DFT results

According to DFT-r2SCAN, monoclinic Co4 Ge1 P3 (space group No. 6) has a formation energy from the elements of -0.43 eV per atom.

At the r²SCAN+rVV10 level, trigonal Pt3 S4 Se2 (space group No. 156) shows a formation energy from the elements of -0.43 eV per atom.